First-principles data

* triclinic Sr₆V₉O₂S₂₂ [#2]: r²SCAN valence band effective density of states Nv at room temperature 2e+20 per cm³, separation of the two highest valence bands in the VBM spin channel 0.02 eV, absolute energy difference between the majority- and minority-spin VBMs 0.27 eV
* Ce3PN5 [I4/mcm]: r²SCAN valence band effective density of states Nv at room temperature 1.3e+21 per cm³, separation of the two highest valence bands in the VBM spin channel 0.04 eV, absolute energy difference between the majority- and minority-spin VBMs 1.19 eV
* triclinic C₁₂H₃₂CuF₂N₄O₄ [#2]: r2SCAN+rVV10 valence band effective density of states Nv at room temperature 7.6e+20 per cm³, separation of the two highest valence bands in the VBM spin channel 1.48 eV, absolute energy difference between the majority- and minority-spin VBMs 1.33 eV
* monoclinic manganese(III) orthophosphate (MnPO₄) [#15]: r2SCAN+U valence band effective density of states Nv at room temperature 1.1e+20 per cm³, separation of the two highest valence bands in the VBM spin channel 0.05 eV, absolute energy difference between the majority- and minority-spin VBMs 0.56 eV
* trigonal lead neptunium zirconium oxide (PbNpZrO₆) [#163]: r²SCAN valence band effective density of states Nv at room temperature 5.8e+19 per cm³, separation of the two highest valence bands in the VBM spin channel 0.11 eV, absolute energy difference between the majority- and minority-spin VBMs 0.22 eV
* rhombohedral lithium thallium chromium bromide (Li₂TlCrBr₆) [#146]: r2SCAN+U+rVV10 valence band effective density of states Nv at room temperature 4.5e+20 per cm³, separation of the two highest valence bands in the VBM spin channel 0.60 eV, absolute energy difference between the majority- and minority-spin VBMs 0.06 eV
* orthorhombic lanthanum chromium sulfide (La₃CrS₆) [#58]: r²SCAN valence band effective density of states Nv at room temperature 9.4e+18 per cm³, separation of the two highest valence bands in the VBM spin channel 0.03 eV, absolute energy difference between the majority- and minority-spin VBMs 0.05 eV
* monoclinic CeSb₃S₆ [#11]: r2SCAN+rVV10 valence band effective density of states Nv at room temperature 3.4e+20 per cm³, separation of the two highest valence bands in the VBM spin channel 0.00 eV, absolute energy difference between the majority- and minority-spin VBMs 1.03 eV
* Sr5Ca3Mn5Ti3O24 [P1]: r2SCAN+U valence band effective density of states Nv at room temperature 1.9e+20 per cm³, separation of the two highest valence bands in the VBM spin channel 0.00 eV, absolute energy difference between the majority- and minority-spin VBMs 0.02 eV
* tetragonal Sr₂CuO₂(CO₃) [#121]: r²SCAN valence band effective density of states Nv at room temperature 5.4e+19 per cm³, separation of the two highest valence bands in the VBM spin channel 1.09 eV, absolute energy difference between the majority- and minority-spin VBMs 0.11 eV
* triclinic rubidium cobalt iron bromide (RbCoFe₂Br₈) [#1]: r2SCAN+U+rVV10 valence band effective density of states Nv at room temperature 5.6e+20 per cm³, separation of the two highest valence bands in the VBM spin channel 0.68 eV, absolute energy difference between the majority- and minority-spin VBMs 0.40 eV
* Cu3V2O9(O2) [C2/m]: r²SCAN valence band effective density of states Nv at room temperature 3.6e+20 per cm³, separation of the two highest valence bands in the VBM spin channel 0.43 eV, absolute energy difference between the majority- and minority-spin VBMs 0.00 eV